Calculated properties

PBEsol ΔSCF on r2SCAN+rVV10 geometries gives an Al atom (bonded to 3 C, and to O of the surface) of intact adsorbed AlMe3 on AlN (10-10) face with all top aluminum sites singly occupied by OH and all top nitrogen sites singly occupied by hydrogen (θ = 1.08 nm⁻²) (remark: its lab check passed, but had no case like this; the surface is metastable, as it has a lower form; its calibration, in a metal, may not carry over) an Al 2p3/2 binding energy (referenced to the vacuum level of the adsorbate-free surface, calibrated to one measured line) of 76.79 eV.
r2SCAN ΔSCF on r2SCAN+rVV10 geometries gives a surface Al atom (bonded to 6 Ni and 2 Al, and to Cl of the adsorbate; 0.1 Å above the adsorbate-free surface's top heavy atom) beside intact adsorbed WOCl4 on bare NiAl(110) surface (θ = 1.08 nm⁻²) (remark: its lab check passed, but had no case like this; partly dissociated, with a bond stretched by over 18%; its calibration, in a metal, may not carry over) an Al 2p3/2 core-level binding energy (CLBE, Fermi-level reference, aligned to one measured peak) of 72.83 eV.
PBEsol ΔSCF on r2SCAN+rVV10 geometries predicts that an Al atom (bonded to H and 2 C, and to O of the surface) of intact adsorbed AlHMe2 on amorphous HfO2 with 6.7 OH per nm² (coverage 0.84 per nm²) (remark: its lab check passed, but had no case like this; one small patch, and a learned potential made the glass; its calibration, in a metal, may not carry over) has an Al 2p3/2 binding energy (referenced to the vacuum level of the adsorbate-free surface, calibrated to one measured line) of 76.92 eV.
PBEsol ΔSCF on r2SCAN+rVV10 geometries gives a surface Al atom (bonded to 5 O, and to O of the adsorbate; 1.7 Å below the adsorbate-free surface's top heavy atom) beside intact adsorbed MeOH on hydroxylated α-Al2O3(1-102), with 4.1 terminal OH and 4.1 bridging OH per nm² (coverage 0.82 per nm²) (remark: its calibration, in a metal, may not carry over) an Al 2p3/2 binding energy (referenced to the vacuum level of the adsorbate-free surface, calibrated to one measured line) of 78.92 eV.
PBEsol ΔSCF on r2SCAN+rVV10 geometries gives an Al atom (bonded to 3 H and N) of intact adsorbed AlH3(NMe3) on (111) surface of iridium with 25% of its fcc hollows occupied by oxygen in a 2×2 superstructure (θ = 0.98 nm⁻²) (remark: its lab check passed, but had no case like this; its calibration, in a metal, may not carry over; at best metastable, as a reacted form is lower) an Al 2p3/2 core-level binding energy (CLBE, Fermi-level reference, aligned to one measured peak) of 71.91 eV.
PBEsol ΔSCF on r2SCAN+rVV10 geometries predicts that an Al atom (bonded to 3 C, and to N of the surface) of intact adsorbed AlMe3 on NH2/NH-terminated β-Si3N4(10-10) with 4.5 NH2 nm⁻² and 4.5 NH nm⁻² (θ = 0.76 nm⁻²) (remark: its lab check passed, but had no case like this; its calibration, in a metal, may not carry over) has an Al 2p3/2 binding energy (referenced to the vacuum level of the adsorbate-free surface, calibrated to one measured line) of 76.44 eV.
PBEsol ΔSCF on r2SCAN+rVV10 geometries predicts that a surface Al atom (bonded to 9 Al, and to Cl of the adsorbate; 0.1 Å above the adsorbate-free surface's top heavy atom) beside reacted Si2Cl6 (split into Cl5Si2 (on Al) and Cl (on Al)) on bare Al(111) (coverage 0.91 per nm²) (remark: its lab check passed, but had no case like this; other products may be lower) has an Al 2p3/2 core-level binding energy (CLBE, Fermi-level reference, aligned to one measured peak) of 72.99 eV and an EB(Al 2p3/2) − EB(substrate Al 2p3/2) of 0.35 eV.
HSE06 ΔSCF on r2SCAN+rVV10 geometries gives an Al atom (in C2H6Al; bonded to 2 C, and to 2 P of the surface) of the adsorbed product of the step AlMe3 → AlMe2* + Me* on bare InP(110) surface (θ = 0.68 nm⁻²) (remark: its lab check passed, but had no case like this; its calibration, in a metal, may not carry over; the product may have lower forms) an Al 2p3/2 binding energy (referenced to the vacuum level of the adsorbate-free surface, calibrated to one measured line) of 77.93 eV.